Simulation summary

Zn_W in a-W64B20N16, site average / RPBE on r²SCAN geometries (remark: not checked against measurements; a learned potential made the glass) / substitution energy (against bulk Zn and bulk W) 1.02 eV